## Fe1 Na1 O2 [C2/m, monoclinic], neutral Fe-site vacancy, periodic cell with 32 atoms
DFT-PBEsol results
remark: doubtful: the moment doesn't fit the electron count, so bands are partly filled on this k-mesh
total spin moment per cell: 9.111 Bohr magnetons
highest spin magnetic moment among all atomic sites: 3.309 Bohr magnetons

## rock-salt BaS [Fm3̄m, cubic], Br replacing S, 1/16 substitution
PBE+D3(BJ) results
remark: doubtful
total spin moment per cell: 0.000 Bohr magnetons
highest spin magnetic moment among all atomic sites: 0.000 Bohr magnetons

## Al1 Cl2 Cr1 O2 [Pmm2, orthorhombic], N replacing O (site 2 of 2), with 25% nitrogen
optB86b-vdW+U results
total spin moment per cell: 5 Bohr magnetons
highest spin magnetic moment among all atomic sites: 2.755 Bohr magnetons

## orthorhombic SiS2 [Ibam], In substituting for Si, 1 in 16
r²SCAN+D3(BJ) results
total spin moment per cell: 0.962 Bohr magnetons
highest spin magnetic moment among all atomic sites: 0.058 Bohr magnetons

## Ga1 In1 O4 Zn1 [R3m, rhombohedral], neutral In-site vacancy, periodic cell with 28 atoms
PBE+D3 results
total spin moment per cell: 3 Bohr magnetons
highest spin magnetic moment among all atomic sites: 0.528 Bohr magnetons

## In1 N4 Sc3 [C2/m, monoclinic], neutral Sc-site vacancy (site 2 of 4), periodic cell with 32 atoms
r²SCAN+D3(BJ)-ATM results
remark: doubtful: the moment doesn't fit the electron count, so bands are partly filled on this k-mesh
total spin moment per cell: 1.756 Bohr magnetons
highest spin magnetic moment among all atomic sites: 0.327 Bohr magnetons

## F6 K2 Mg1 Zn1 [Fm3̄m, cubic], Tl replacing Mg, with 25% thallium
DFT-PBEsol results
total spin moment per cell: 1 Bohr magnetons
highest spin magnetic moment among all atomic sites: 0.187 Bohr magnetons

## Mo2S2SeTe [P3m1], neutral Mo-on-Te antisite, 24-atom cell
DFT (LDA) results
total spin moment per cell: 1.996 Bohr magnetons
highest spin magnetic moment among all atomic sites: 1.385 Bohr magnetons

## C6 Pb1 Si5 [P3m1, trigonal], neutral C-site vacancy (site 3 of 6), periodic cell with 36 atoms
DFT-r2SCAN results
remark: doubtful: the moment doesn't fit the electron count, so bands are partly filled on this k-mesh
total spin moment per cell: 0.642 Bohr magnetons
highest spin magnetic moment among all atomic sites: 0.073 Bohr magnetons

## Pb3ZrTi2O9 [Pm], Fe substituting for Ti (6-fold site), 1 in 4
DFT-PBEsol results
total spin moment per cell: 4 Bohr magnetons
highest spin magnetic moment among all atomic sites: 2.767 Bohr magnetons

## Co1 F4 Li1 [P2₁/c, monoclinic], neutral F-site vacancy (3-fold site), periodic cell with 36 atoms
DFT-PBE results
remark: not the ground state; doubtful
total spin moment per cell: 19 Bohr magnetons

## L-SbOF, neutral Sb-site vacancy, periodic cell with 24 atoms
PBE+D3(BJ) results
total spin moment per cell: 0.999 Bohr magnetons
highest spin magnetic moment among all atomic sites: 0.266 Bohr magnetons

## HfZr2GeO8 [Pm], Sc substituting for Zr (site 1 of 2), 1 in 4
DFT-PBEsol results
total spin moment per cell: 1 Bohr magnetons
highest spin magnetic moment among all atomic sites: 0.232 Bohr magnetons

## Ge3 N8 Si3 [Pm, monoclinic], neutral Ge-site vacancy (site 3 of 3), periodic cell with 28 atoms
TPSS results
total spin moment per cell: 4 Bohr magnetons
highest spin magnetic moment among all atomic sites: 0.708 Bohr magnetons

## InGa2AlO6 [R3], neutral In vacancy, 40-atom cell
WC results
total spin moment per cell: 3 Bohr magnetons
highest spin magnetic moment among all atomic sites: 0.488 Bohr magnetons

## Cl5 K1 Na4 [Immm, orthorhombic], neutral Cl-site vacancy (site 3 of 3), periodic cell with 30 atoms
DFT-PBEsol results
total spin moment per cell: 1.002 Bohr magnetons
highest spin magnetic moment among all atomic sites: 0.014 Bohr magnetons

## Cl1 Hf4 S5 Se2 [P3m1, trigonal], two widely spaced dopants
PBE+D3(BJ) results
remark: doubtful: the moment doesn't fit the electron count, so bands are partly filled on this k-mesh
total spin moment per cell: 0.665 Bohr magnetons
highest spin magnetic moment among all atomic sites: 0.040 Bohr magnetons

## O6 Pb2 Ti1 Zr1 [Pmm2, orthorhombic], P replacing O (next to 2 Zr), with 8.33% phosphorus
PW91 results
remark: doubtful
total spin moment per cell: 0.958 Bohr magnetons

## Hg3 Mg1 O6 Zn2 [P3m1, trigonal], Mn replacing Zn (site 2 of 2), 1/6 substitution
r²SCAN+rVV10 results
remark: doubtful: the moment doesn't fit the electron count, so bands are partly filled on this k-mesh
total spin moment per cell: 4 Bohr magnetons
highest spin magnetic moment among all atomic sites: 3.042 Bohr magnetons

## Mg1 S3 Zn2 [Cm, monoclinic], neutral Zn-site vacancy (site 1 of 4), periodic cell with 36 atoms
r²SCAN+D3(BJ)-ATM results
total spin moment per cell: 2 Bohr magnetons
highest spin magnetic moment among all atomic sites: 0.313 Bohr magnetons

## Al1 Cd1 In1 O4 [R3m, rhombohedral], Pb replacing Al, 1/4 substitution
DFT-PBE results
remark: doubtful
total spin moment per cell: 0.119 Bohr magnetons
highest spin magnetic moment among all atomic sites: 0.026 Bohr magnetons

## layered hexagonal AlN [P6₃/mmc, hexagonal], neutral N-site vacancy, periodic cell with 32 atoms
PW91 results
remark: doubtful: the moment doesn't fit the electron count, so bands are partly filled on this k-mesh
total spin moment per cell: 0.625 Bohr magnetons
highest spin magnetic moment among all atomic sites: 0.134 Bohr magnetons

## Cl1 Li1 [Immm, orthorhombic], neutral Cl self-interstitial, 32-atom simulation cell, +1.6% equibiaxial strain parallel to (110)
DFT-PBE results
total spin moment per cell: 1 Bohr magnetons
highest spin magnetic moment among all atomic sites: 0.431 Bohr magnetons

## Mo3 S1 Se7 W1 [P3m1, trigonal], neutral interstitial Cu atom, periodic cell with 36 atoms
DFT (LDA) results
remark: doubtful
total spin moment per cell: 0.000 Bohr magnetons
highest spin magnetic moment among all atomic sites: 0.000 Bohr magnetons